First-principles data

r2SCAN with semicore states predicts that an In atom (bonded to 6 O at 2.10 to 2.37 Å) in amorphous InGaZnO_x (In/Ga/Zn molar ratio 4/1/1) (pristine, quenched model 6) (remark: such values missed their lab check, which had only other elements; a learned potential made the glass) has a ¹¹⁵In nuclear quadrupole coupling constant (C_Q) of 244 MHz.
r2SCAN+rVV10 predicts that one H2 molecule in amorphous ZnSnO3 (remark: not checked against measurements; a learned potential made the glass; for the intact gas, which may also react with the glass; in some cells one of the path's saddles is unconfirmed, so the barrier may be too low, or a lower path may be missing, or the gas reacts beyond the saddle, or the energy may include a settling of the glass, or a lower site may be missing) has an activation energy for diffusion, from the most stable site to the top of the easiest path through the glass (median of 3 cells) of 1.47 eV and a zero-point-corrected migration barrier (maximum along the most favorable pathway through the glass, referenced to the deepest site, median of 3 simulation cells) of 1.48 eV.
rev-vdW-DF2 gives an ordered monolayer of the thiol C18H38S (R-SH → RS* + ½ H2, R = octadecyl) on unmodified RuAl (110) surface (molecules packed at 3.99 per nm², 1 to a cell) (remark: this kind of calculation missed its lab check; r2SCAN+rVV10's magnetism here may be an artefact; such tilts were far too large) an angle between the chain axis and the surface normal of 46 °.
r2SCAN+rVV10 predicts that the reaction AsH2C(CH3)3(g) → AsHC(CH3)3* + H* (dissociative adsorption; AsHC(CH3)3 goes to the In atom and H to the P atom) at two bonded surface atoms (bare In and bare P) on bare InP(111)A(2×2) slab (A = 1.80 nm² per surface cell) (remark: not checked against measurements) has a ΔE_ads before reaction (negative if bound) of -0.72 eV and a reaction energy relative to the separated reactants of -0.95 eV.